We ran DFT-LDA on Li5PS4Cl2 (Amm2) (-1.5% [010] uniaxial strain) and found that its hole effective mass (harmonic mean over directions) is 1.217 mₑ.
When Ge2SnSSe5 (Cm) is calculated with SCAN+rVV10 (remark: doubtful), the hole effective mass (harmonic mean over directions) is 0.404 mₑ.
We ran hybrid DFT (HSE06) on NiTa2Cl12 (P-1) (remark: doubtful) and found that its hole effective mass (harmonic mean over directions) is 1.183 mₑ.
When Sc5CuSe6S2 (R3m) is calculated with DFT (r2SCAN), the hole effective mass (harmonic mean over directions) is 0.920 mₑ.
We ran r²SCAN+rVV10 on InGa3P4 (P3m1) and found that its hole effective mass (harmonic mean over directions) is 0.302 mₑ.
When Ca2BiInS5 (Cmc21) is calculated with DFT (PBEsol), the hole effective mass (harmonic mean over directions) is 0.616 mₑ.
When NaBa2Sr2B3N6 (Fmmm) (in the NaSr2Pb2B3N6 lattice) is calculated with revTPSS, the hole effective mass (harmonic mean over directions) is 0.731 mₑ.
We ran hybrid DFT (HSE06) on Pb2Sn2HgS5 (Cm) (+0.5% isotropic strain within the (001) plane) (remark: doubtful) and found that its hole effective mass (harmonic mean over directions) is 0.366 mₑ.